First-principles data

According to r2SCAN, Ca2IrPd3As4 (P-4m2) has a 4p-projected electron count per As site in the occupied bands of 3.7 and a centroid of the occupied As 4p PDOS (E$_F$ = 0) of -4.14 eV.
At the r2SCAN level, CsRb$_3$Zn$_2$Pb$_2$ (Pm) shows a cesium electric field gradient (V$_{zz}$) of -3.95 ×10²¹ V/m², a (V$_{xx}$ − V$_{yy}$)/V$_{zz}$ at the Cs site of 0.17, an abs(C$_Q$) for Cs of 0.328 MHz, a highest-frequency Cs NQR line of 0.070 MHz, a zinc electric field gradient (V$_{zz}$) of -11.7 ×10²¹ V/m² and a (V$_{xx}$ − V$_{yy}$)/V$_{zz}$ at the Zn site of 0.35.
According to r2SCAN, Sr2Cu3P4 (Ibam) has an elastic shear modulus of 47.9 GPa, an E of 120 GPa, a negative ratio of transverse to axial strain of 0.25, a calculated density of 4.94 g/cc, a hydrostatic bulk modulus of 79.5 GPa and a universal anisotropy index A^U of 0.13.
According to r2SCAN, TiVGa$_2$ (P4/mmm) has a formation energy of -0.41 eV per atom.
According to r2SCAN, K$_3$EuV$_2$O$_8$ (P2$_1$/m) has a NN V–O separation of 1.67 Å, a NN Eu–O separation of 2.31 Å and a NN K–O separation of 2.55 Å.
According to r2SCAN+rVV10, LaPTe (P2$_1$/m) has a N(E$_F$) including spin-orbit coupling of 0.26 per eV per atom.
At the r2SCAN level, YPtSn (P-62m) shows a NN Pt–Sn separation of 2.79 Å and a NN Y–Pt separation of 3.03 Å.
According to r2SCAN+rVV10, Tl$_3$Sc$_3$HfSe$_8$ (R-3m) has a mean Bader basin volume V$_{Bader}$ of Tl of 30.0 Å3, a mean Bader basin volume V$_{Bader}$ of Sc of 10.7 Å3, a mean Bader basin volume V$_{Bader}$ of Hf of 13.3 Å3 and a mean Bader basin volume V$_{Bader}$ of Se of 32.6 Å3.